DD-PBE0 on HSE06 geometries run on diamond cubic Si (Fd-3m), S on Si's site next to interstitial Cl, charge 0, spin 1/2, about Cs symmetry, nucleus: Si with 1 Cl at 2.09 Å and 3 Si at 2.32 to 2.34 Å, 4.77 Å from the atom with the most spin finished: Voronoi atomic spin population ρ = 0.051 electrons